Computed values

When γ-silver sulfoiodide is calculated with vdW-DF-cx, the electron effective mass is 0.18 m_e.